Computed values

InGaZnO4 in the amorphous state, O atom (of a hydroxyl; neighbours In at 2.24 Å (which has 5 O), In at 2.28 Å (6 O), In at 2.40 Å (5 O); H at 0.973 Å; 0.97 Å from the defect) at interstitial H (charge -1; as a hydroxyl; nearest metals Zn at 2.4 Å, Zn at 2.6 Å, In at 2.8 Å, In at 2.8 Å and In at 2.9 Å) / HSE06 on r2SCAN geometries (remark: such values missed their lab check; a learned potential made the glass; it may ionize in a larger cell; metals trap two of the electrons, and in HSE06 such forms are almost never as stable as charge +1) / quadrupole coupling C_Q of ¹⁷O -6.25 MHz / field-gradient asymmetry η 0.43